1. FeZrCl6 in No. 15: r2SCAN+U+rVV10 in-plane conduction-band effective mass 7.3 m₀, conduction-band density-of-states effective mass 13 m₀, 300 K effective density of conduction-band states NC 1.2e+21 cm⁻³, energy of the next same-spin conduction band above the lowest conduction band 0.01 eV, hole effective mass 23 m₀, effective hole mass in the layer plane 16 m₀
2. HgWO4 in No. 15: DFT-r2SCAN ⟨q_Bader⟩(Hg) 1.20 e, ⟨q_Bader⟩(W) 3.04 e, ⟨q_Bader⟩(O) -1.06 e